| crystal | symmetry | method | remark | result |
|---|---|---|---|---|
| tetragonal Cu6ZnFe2Ge3S12(112) surface | I-4 | r2SCAN | perhaps lowered by a distortion | specific surface energy 0.58 J/m2 |
| orthorhombic Tb2Ni2Zn | Immm | r2SCAN | 4f moments left out | net spin moment 0.00 μB/atom |
| rhombohedral ordered ZnSe0.25S0.75 | R3m | Boltzmann equation in r2SCAN | - | relative coherence contribution to the lattice thermal conductivity at 300 K (BTE, r2SCAN) 1.54 %; lattice thermal conductivity anisotropy ratio κ_max/κ_min at 300 K (BTE, r2SCAN) 1.13; r2SCAN BTE phonon thermal conductivity κph in the direction of poorest heat conduction at 300 K 17.17 W m-1 K-1; mean ratio of phonon line width to phonon frequency at 300 K (DFT-BTE, r2SCAN) 1.69 %; κl,avg at T = 300 K (r²SCAN) 18.7 W m-1 K-1 |
| triclinic Cu3In3O8 | P-1 | Meep, on r2SCAN+rVV10 with the gap of HSE06 | - | extinction ratio of the wire grid at 365 nm 6.6 dB; optical transmission through the wire-grid polarizer (WGP) at 365 nm 78 % |